ordered Cs0.25K0.75CdSb (#10) by PET-MAD-S 1.6+D3(BJ) (machine-learned potential) → cell volume per atom 34.8 Å3/atom